According to r2SCAN, In substituting for Mg (4-fold site) in RbMg4Sb3 in R-3m (1 in 16) has a unit-cell parameter a of 4.770 Å, a unit-cell edge length c of 38.68 Å, an average distance from the impurity site to the 4 nearest atoms of 2.979 Å and a volumetric strain based on volume per atom of 0.820 %. At the HISS level, a (010) slab of MgHgS$_2$ in #8 (thickness t = 5.7 Å) (remark: doubtful: it includes the strain energy of another functional's geometry) shows a surface energy per unit area of 0.36 J/m^2. According to SCAN, Cs$_3$RbPb$_4$Br$_{12}$ in #229 (remark: doubtful: it includes the strain energy of another functional's geometry) has an energy of mixing ΔE$_{mix}$ (reference states: CsPbBr$_3$ and RbPbBr$_3$, both in space group Pm$\bar{3}$m) of -0.101 meV atom⁻¹. According to r2SCAN, Zn substituting for Sb in Rb3SbF6 in R3 (1 in 4) has a ΔE$_{sub}$ of 0.38 eV. According to HISS, a (100) slab of NpPd$_2$Ge$_2$ in #139 (thickness t = 4.1 Å) (remark: doubtful: it includes the strain energy of another functional's geometry) has a surface energy per unit area of 1.27 J/m^2. At the HSE06 level, a rhodium atom occupying a cobalt lattice site (site 1 of 3) in UCo$_3$ in #12 (site fraction 1/27) (remark: doubtful: it includes the strain energy of another functional's geometry) shows a ΔE$_{sub}$ of -1.00 eV. According to HSE06, a (001) film of Pt6Ni2Al (about 8 Å thick (on the ordered crystal's own axes)) has a magnetic moment per atom of 0.43 μ_B/atom. At the PBEsol+DMFT level, a neutral Pd vacancy in Pd2AuSi4 in R-3m (28-atom cell) shows a maximum dynamically screened moment of a d shell in the paramagnetic state of 0.026 Bohr magnetons and a maximum short-time (τ = 0) d-shell moment of 0.788 Bohr magnetons. According to LDA, TaSnSSe$_3$ in #156 has an electronic density of states near the Fermi level (within about 0.4 eV) of 0.358 states/eV per atom. According to vdW-DF-cx, a bromine atom occupying an oxygen lattice site (site 3 of 9) in Cu$_3$Mo$_2$O$_9$ in #2 (site fraction 1/18) (remark: doubtful: the cells may be in different spin or electronic states, so their differences needn't come from the stated change) has a total spin magnetic moment of the cell of 1.093 Bohr magnetons and a maximum site-projected spin moment of 0.397 Bohr magnetons. According to PBEsol, a neutral missing sulfur atom (site 5 of 5) in Mg$_2$Zn$_4$S$_5$Se in #8 (36-atom host supercell, chemical potentials taken from the elemental phases) has an E$_{form}$ of 3.66 eV. According to r2SCAN, a (11$\bar{2}$0) slab of SrSnS$_3$ in #148 (thickness t = 10.2 Å) has a calculated minimum vertical band gap of 1.469 eV. According to HISS, a rhenium atom occupying a lead lattice site in tetragonal lead(II) titanate (site fraction 1/8) has a calculated energy gap between occupied and unoccupied states of 1.446 eV, a total spin magnetic moment of the cell of 3 Bohr magnetons and a maximum site-projected spin moment of 1.664 Bohr magnetons. At the HSE06 level, a (110) slab of LaAgInGa in #216 (thickness t = 5.0 Å) shows a VBM depth below vacuum of 3.52 eV. At the HISS level, a (010) slab of EuIrSn$_2$ in #63 (thickness t = 11.0 Å) shows a magnetic moment per atom of 1.76 μ_B/atom. At the BLYP level, a neutral Hg vacancy in NaBaHgSb in F-43m (32-atom cell, from the pure elements) shows an E$_{form}$ of 0.70 eV. According to vdW-DF-C09, a carbon atom occupying a nitrogen lattice site in BaZrN$_2$ in #122 (25% C doping) has a total spin magnetic moment of the cell of 0.982 Bohr magnetons and a maximum site-projected spin moment of 0.506 Bohr magnetons. At the r2SCAN level, NbPt3 in I4/mmm shows an electronic density of states near the Fermi level (within about 0.4 eV) of 0.511 states/eV per atom. At the HSE06 level, Mg$_2$YIn$_3$ in #65 (remark: doubtful: it includes the strain energy of another functional's geometry) shows an enthalpy of formation of -0.36 eV per atom. According to MS1, a (110) slab of ZrIrCuAl in #216 (thickness t = 8.9 Å) has an electronic density of states near the Fermi level (within about 0.2 eV) of 0.574 states/eV per atom. At the r2SCAN level, ScTi$_2$Ni$_3$ in #123 shows a unit-cell parameter a of 3.042 Å, a unit-cell edge length c of 9.236 Å, a D$_{calc}$ of 6.155 g/cm³, an avg. NN distance r$_{NN}$ of 2.570 Å and an average bond length from Sc to its 14 closest atoms of 2.951 Å. At the HSE12s level, a (001) slab of CuPtSb in #64 (thickness t = 12.9 Å) (remark: doubtful: it includes the strain energy of another functional's geometry) shows a surface energy per unit area of 1.20 J/m^2. According to TM, a (100) slab of Mg$_2$ZnS$_2$Se in #36 (thickness t = 17.9 Å) (remark: doubtful: it includes the strain energy of another functional's geometry) has a surface energy per unit area of 0.65 J/m^2. At the PET-MAD-S 1.6 (machine-learned potential) level, FrNaH$_2$ in #129 shows a lowest optical phonon frequency at Γ (imaginary shown as negative) of -86.28 cm⁻¹. At the r2SCAN level, CdMg4ZnO6 in Cm shows a unit-cell parameter a of 11.98 Å, a b lattice parameter of 3.305 Å and a unit-cell edge length c of 7.803 Å. At the PBEsol level, Rb$_3$K$_3$Cd$_6$As$_5$P in #157 shows an enthalpy of formation of -0.37 eV per atom. According to PET-OMAD-S (machine-learned potential), a (100) slab of CaIrB in #12 (thickness t = 3.5 Å) (remark: doubtful) has a surface energy per unit area of 1.68 J/m^2. At the HSE06 level, CuCoCl$_3$I in #1 shows a maximum site-projected spin moment of 2.594 Bohr magnetons. According to r2SCAN, a (100) slab of HfTi$_2$Al$_2$ in #127 (thickness t = 14.7 Å) has an electronic density of states near the Fermi level (within about 0.2 eV) of 1.023 states/eV per atom. According to r2SCAN+SOC, a (100) slab of NbMoN in #129 (thickness t = 12.3 Å) (remark: doubtful: it includes the strain energy of another functional's geometry) has a surface energy per unit area of 3.23 J/m^2. According to B1WC, an antimony atom occupying a bismuth lattice site in anti-Ruddlesden–Popper Ca$_4$Bi$_2$O (site fraction 1/10) has a calculated largest energy gap near the Fermi level of 1.655 eV and a calculated energy gap between occupied and unoccupied states of 1.655 eV. At the r2SCAN level, the (001) surface of LiRuO3 in Pnma (5.0 Å film) shows a work function φ of 5.27 eV.